Simulation summary

Crystal; Symmetry; Case; Functional; Remark; Result
AlZr; #63; Al interstitial; PBEsol + dilute-defect thermodynamics; not checked against measurements; low-temperature effective formation energy at exact stoichiometry 2.57 eV
gas-phase dissociative ionization e⁻ + GaH3(SMe2) → GaH2(SMe2) + H⁺ + 2 e⁻; -; -; CCSD(T)//ωB97X-D3(BJ); not checked against measurements; thermochemical onset at 0 K 17.11 eV
AlMo3; #223; stoichiometric composition; RPBE + transition-state theory with r²SCAN vibrations; "the same calculation in r2SCAN missed its lab check on diffusion in compounds; a lower path may exist"; "local Arrhenius slope at 300 °C, as an activation energy, of the net-transport (not tracer) diffusivity of Al 6.65 eV; base-10 logarithm of the net-transport diffusion coefficient of aluminum, as distinct from its tracer value, in cm²/s at 100 °C -87.0; base-10 logarithm of the net-transport diffusion coefficient of aluminum, as distinct from its tracer value, in cm²/s at 300 °C -55.7; base-10 logarithm of the net-transport diffusion coefficient of aluminum, as distinct from its tracer value, in cm²/s at 400 °C -47.0"
gas-phase dissociative ionization e⁻ + Cu(CNMe) → Cu + CNMe⁺ + 2 e⁻; -; CNMe: methyl isocyanide; ωB97M-V//ωB97X-D3(BJ); not checked against measurements; thermochemical onset at 0 K 12.09 eV
clean (0001) facet of Ru; -; "reaction [C2H5O]* + HfI4 → I* + [C2H5O]HfI3 at a full inhibitor layer of ethanol (bound by EtOH → C2H5O* + ½ H2; 5.7 per nm²), less one molecule per cell,, 1.57 nm² surface unit cell, gas-phase pressure of 10 Pa"; transition-state theory on optB88-vdW//r²SCAN+rVV10; "not checked against measurements; a lower path may exist; from a constrained structure, not a true saddle; the top may be a constrained point on the way into the layer; with estimated vibrations"; log10 k_fwd (k_fwd in s⁻¹, adsorbed reactant) at 250 °C 8.2
the reaction (Cp)* → CHCHCHCHCH* on Rh(111); -; -; r²SCAN+rVV10//rev-vdW-DF2; "not checked against measurements; the slab's lower magnetic state isn't used"; reaction energy at infinite separation of the adsorbed species 0.31 eV
gas-phase reaction WCl2(OiPr)4 → WCl(OiPr)4 + Cl; -; -; a collision-limit estimate on ωB97M(2)//PBE0-D3(BJ); not checked against measurements; "log10(k∞,max/s⁻¹) at 200 °C -19.7; log10(k∞,max/s⁻¹) at 300 °C -13.2; log10(k∞,max/s⁻¹) at 400 °C -8.7"
Al2Ru2LaB; #123; after r2SCAN structural relaxation; r²SCAN with spin–orbit coupling; -; average carrier speed at the Fermi level 4.53 ×10⁵ m/s
polar orthorhombic (Pca21) HfO2; -; film orientation (011), biaxial strain -2%, domain state: single, tensor axes: 1 = long axis, 3 = P direction from the fluorite reference; r²SCAN+rVV10; not checked against measurements; "piezoelectric constant e33 -1.45 C/m2; piezoelectric constant e31 -0.99 C/m2; piezoelectric constant e32 -1.28 C/m2; piezoelectric constant e15 -0.03 C/m2; piezoelectric constant e24 0.79 C/m2"
AlTi; #123; P at an interstitial site, P_P2 = 1 bar, solid solution only, compounds not considered; PBEsol on rescaled r²SCAN geometries; "not checked against measurements; run without spin, though r2SCAN would give the crystal moments"; "log₁₀ c_eq (dissolved P atoms per host atom, T = 400 °C) -2.3; log₁₀ c_eq (dissolved P atoms per host atom, T = 800 °C) -3.4"
polar orthorhombic (Pca2_1) HfO2, La on 3.12% of cation sites, Al on 3.12% of cation sites, compensating O vacancies on 1.56% of O sites; -; fully relaxed, single Hf30LaAlO63 SQS; HSE06; not checked against measurements; computed bandgap energy (counting any defect levels) 5.20 eV
surface reaction CH3CH2C(O)CHCHCHCH* + O* ⟶ CH3CHC(O)CHCHCHCH* + OH* on the Ni(111) slab; -; -; harmonic transition-state theory on optB88-vdW//rev-vdW-DF2; "the same calculation in rev-vdW-DF2 missed its lab check on barriers; close to its periodic image, so may depend on the cell's size; the barrier may be too low, as DFT didn't follow the whole path"; lg(k_rev/s⁻¹) at 300 °C, site-normalised, unit coverages 7.2
monoclinic (P21/c) HfO2 with Sc on 6.25% of the cation sites and compensating vacancies on 1.56% of the O sites; -; clamped to the polar phase's (001) plane at 0% biaxial strain, in its own lowest orientation, one quasi-random Hf30Sc2O63 cell; HSE06 on r²SCAN+rVV10 geometries; not checked against measurements; computed bandgap energy (counting any defect levels) 5.26 eV
AlNi; #221; shear plane (110), shear direction [001], remaining stresses zero; r²SCAN; past the first instability in r2SCAN; minimum phonon frequency over q-points commensurate with a small supercell at a shear strain of 21% (excluding acoustic modes at Γ, imaginary given as negative) -1.75 THz
amorphous In-Zn oxide (In:Zn = 1:2); -; "O atom (bonded to 2 In and 2 Zn; 2.39 Å from the defect) at interstitial H (charge -1; as H on metal; nearest metals Zn at 1.6 Å, In at 2.0 Å, Zn at 2.3 Å, Zn at 2.8 Å and In at 3.3 Å)"; r²SCAN; "not checked against measurements; a learned potential made the glass; usually not the lowest form at this charge; without the cell's charged background, about 0.2 eV higher per unit of positive charge; with the core hole its sign may differ"; "O 1s binding energy shift in the initial-state approximation, relative to the O mean in the pristine film -0.56 eV; change in the atom's initial-state O 1s binding energy on introducing the defect -0.29 eV"
Pd2YSi2; #139; -; LAK; not checked against measurements; "ρλ along the a axis at constant λ 14.9 ×10⁻¹⁶ Ω m²; (ρ₀λ)_c, constant mean free path 7.58 ×10⁻¹⁶ Ω m²; direction-averaged ρ₀λ product (constant mean free path approximation) 11.3 ×10⁻¹⁶ Ω m²"